hydroxylated hexagonal La2O3(0001), with 10.0 OH per nm², surface O atom (bonded to 2 H and 2 La; donating an H bond to F, donating an H bond to O; 0.2 Å above the adsorbate-free surface's top heavy atom) beside the adsorbed product of the step O-H* + WF6 → O-WF5* + HF, coverage 0.83 per nm² by r²SCAN+rVV10 (remark: one of several forms of this termination; the surface is metastable, as it has a lower form; the product may have lower forms) -> min. O-H bond distance 0.99 angstrom, maximum O–H bond length 1.00 angstrom, min. O-La bond distance 2.58 angstrom, maximum O–La bond length 2.72 angstrom, length of the hydrogen bond donated to oxygen, measured between H and the acceptor 1.62 angstrom, length of the hydrogen bond donated to fluorine, measured between H and the acceptor 1.58 angstrom